Simulation summary

| Crystal | Symmetry | Case | Theory | Remark | E_surf [J m-2] |
|---|---|---|---|---|---|
| In4AsSb3 | C2/m | (010) surface, 10.4 Å film | DFT (PBEsol) | - | 0.53 |
| Pd4Au3Sn | I4/mmm | (100) surface, 6.3 Å film | r2SCAN meta-GGA | - | 1.22 |
| YbGa | Pm-3m | (110) surface, 7.5 Å film | DFT (PBEsol) | - | 0.92 |
| La2AsSe(110) surface | P4/mmm, #123 | 9.1 Å slab | optB88-vdW | doubtful: it includes the strain energy of another functional's geometry | 0.72 |
| Ca2WO5 | C2 | (001) surface, 5.4 Å film | BLYP | doubtful: it includes the strain energy of another functional's geometry | 0.64 |
| FeSb2(001) surface | Pnnm, #58 | 6.2 Å slab | r2SCAN meta-GGA | doubtful: it includes the strain energy of another functional's geometry | 1.24 |
| ordered Hf0.5Ti0.5Ni(100) surface | P2_1/m, #11 | 14.2 Å slab | mBEEF | doubtful: it includes the strain energy of another functional's geometry | 1.77 |
| Al5P2As3 | C2 | (100) surface, 8.8 Å film | r2SCAN meta-GGA | - | 1.67 |
| VHfTaC3 | I4mm | (100) surface, 7.8 Å film | HSE06 hybrid DFT | doubtful: it includes the strain energy of another functional's geometry | 3.19 |
| Ga2Ir2Ta2Zr(10-11) surface | R-3m, #166 | 3.7 Å slab | r2SCAN+SOC | doubtful: it includes the strain energy of another functional's geometry | 2.24 |
| Pd6Y2B(0001) surface | R-3m, #166 | 9.3 Å slab | DFT (PBEsol) | - | 1.43 |
| Zr2Hf4CN5(010) surface | C2/m, #12 | 14.5 Å slab | DFT (PBEsol) | - | 3.01 |
| Sc3C | R-3m | (11-20) surface, 6.5 Å film | MACE-MPA-0 (machine-learned potential) | - | 1.28 |
| UO3 | P212121 | (100) surface, 13.0 Å film | PBEsol+U | - | 0.68 |
| Co2Ir(100) surface | C2/m, #12 | 8.9 Å slab | r2SCAN meta-GGA | - | 2.76 |
| BaPd2InAl | P4/nmm | (100) surface, 4.6 Å film | HSE06 hybrid DFT | doubtful: it includes the strain energy of another functional's geometry | 0.68 |
| AlNiRuNb(100) surface | I-4m2, #119 | 6.0 Å slab | r2SCAN+rVV10 | - | 2.66 |
| Al3Pt(100) surface | Pnma, #62 | 6.8 Å slab | HSE12s | doubtful: it includes the strain energy of another functional's geometry | 1.38 |
| Sr3Ca4Zn | P4/mmm | (110) surface, 5.5 Å film | PET-MAD-S 1.6 (machine-learned potential) | - | 0.45 |
| Lu2Si2O7(010) surface | P2_1/c, #14 | 15.9 Å slab | r2SCAN+rVV10 | - | 1.41 |
| NaO2Cl | C2/c | (100) surface, 8.7 Å film | MACE-MPA-0 (machine-learned potential) | - | 0.26 |
| V2BaO6(010) surface | P2_1/c, #14 | 10.6 Å slab | LDA+U | doubtful: it includes the strain energy of another functional's geometry | 0.81 |
| HfCoNiIn | F-43m | (110) surface, 8.7 Å film | DFT (PBEsol) | - | 1.78 |
| BaCaC2O6 | P21/m | (010) surface, 5.2 Å film | r2SCAN meta-GGA | - | 0.82 |